DFT results

r2SCAN+rVV10 run on tetragonal (P42/nmc) ZrO2 with La on 3.12% of the cation sites, Al on 3.12% of the cation sites and compensating vacancies on 1.56% of the O sites, stress-free, one quasi-random Zr30LaAlO63 cell finished: average Z*_Born(La) = 4.24 e, average Z*_Born(Zr) = 5.40 e, average Z*_Born(Al) = 3.19 e, average Z*_Born(O) = -2.69 e
r2SCAN+rVV10 run on Hf₀.₅Zr₀.₅O₂ in the polar orthorhombic Pca2_1 structure with La replacing 6.25% and Sc replacing 6.25% of the cations, charge-balanced by vacancies on 3.12% of the O sites, 0 GPa, Hf₁₄Zr₁₄La₂Sc₂O₆₂ quasirandom supercell, single configuration (remark: the polar phase is strongly distorted) finished: average Z*_Born(La) = 4.22 e, average Z*_Born(Hf) = 5.19 e, average Z*_Born(Zr) = 5.29 e, average Z*_Born(Sc) = 3.99 e, average Z*_Born(O) = -2.63 e
r2SCAN+rVV10 run on polar orthorhombic (Pca21) HfO2 with La on 12.5% of the cation sites and compensating vacancies on 3.12% of the O sites, with the dopants clustered on neighbouring sites, stress-free, Hf28La4O62 cell (remark: the polar phase is strongly distorted) finished: average Z*_Born(La) = 4.27 e, average Z*_Born(Hf) = 5.18 e, average Z*_Born(O) = -2.62 e
r2SCAN+rVV10 run on polar o-ZrO₂ with 6.25% of the cations replaced by La and 1.56% of the O sites left vacant as compensation, (001) growth plane, 0% biaxial strain, disorder represented by a single quasi-random Zr₃₀La₂O₆₃ supercell finished: average Z*_Born(La) = 4.32 e, average Z*_Born(Zr) = 5.35 e, average Z*_Born(O) = -2.68 e
r2SCAN+rVV10 run on polar o-ZrO₂ with 12.5% of the cations replaced by La and 3.12% of the O sites left vacant as compensation, (001) growth plane, +2% biaxial strain, disorder represented by a single quasi-random Zr₂₈La₄O₆₂ supercell (remark: the polar phase is strongly distorted) finished: average Z*_Born(La) = 4.24 e, average Z*_Born(Zr) = 5.33 e, average Z*_Born(O) = -2.68 e
r2SCAN+rVV10 run on lanthanum–cerium co-doped tetragonal HfO₂ (P42/nmc), on 12.5% and 6.25% of cation sites respectively, with 3.12% of O sites vacant as compensation, 0 GPa, Hf₂₆La₄Ce₂O₆₂ quasirandom supercell, single configuration (remark: the tetragonal cell is distorted, and is tetragonal only on average; the cell is held, and may deform if free) finished: average Z*_Born(La) = 4.25 e, average Z*_Born(Hf) = 5.23 e, average Z*_Born(Ce) = 5.31 e, average Z*_Born(O) = -2.64 e
r2SCAN+rVV10 run on monoclinic (P21/c) HfO2 with La on 6.25% of the cation sites and Ta on 6.25% of the cation sites, clamped to the polar phase's (001) plane at -2% biaxial strain, in its own lowest orientation, one quasi-random Hf28La2Ta2O64 cell finished: average Z*_Born(La) = 4.35 e, average Z*_Born(Hf) = 5.18 e, average Z*_Born(Ta) = 6.23 e, average Z*_Born(O) = -2.60 e
r2SCAN+rVV10 run on polar orthorhombic (Pca21) HfO2 with La on 6.25% of the cation sites, Sc on 6.25% of the cation sites and compensating vacancies on 3.12% of the O sites, stress-free, one quasi-random Hf28La2Sc2O62 cell finished: average Z*_Born(La) = 4.27 e, average Z*_Born(Hf) = 5.15 e, average Z*_Born(Sc) = 4.01 e, average Z*_Born(O) = -2.59 e
r2SCAN+rVV10 run on tetragonal (P42/nmc) Hf0.5Zr0.5O2 with La on 6.25% of the cation sites and compensating vacancies on 1.56% of the O sites, clamped to the polar phase's (001) plane at -3% biaxial strain, in its own lowest orientation, one quasi-random Hf15Zr15La2O63 cell (remark: the tetragonal cell is distorted, and is tetragonal only on average) finished: average Z*_Born(La) = 4.28 e, average Z*_Born(Hf) = 5.26 e, average Z*_Born(Zr) = 5.36 e, average Z*_Born(O) = -2.66 e